Pd2Al intermetallic (C2/m, no. 12) by DFT-HSE06 → density of states within about 0.2 eV of the Fermi energy 0.221 states/eV per atom
TaNbInC (P-3m1) by DFT (LDA) → density of states within about 0.2 eV of the Fermi energy 0.426 states/eV per atom
Rb3KCa2Pb2 (Pm), +1% biaxial strain in the (100) plane by DFT-r2SCAN → total energy per atom referenced to zero strain 0.410 meV per atom, avg. in-plane stress (+ = tension) 0.141 GPa
scandium tantalate (Cmmm, no. 65) by rSCAN → lowest zone-center optical phonon frequency (negative if imaginary) 35.90 cm⁻¹